DFT results

When Ba5PI5 in C2/m is calculated with r2SCAN+rVV10, the elastic stiffness C46 is 0.7 GPa.